First-principles data

At the r2SCAN+rVV10 level, Bi$_{2}$CaTe$_{4}$ [#166] shows a volume of 34 Å^3/atom.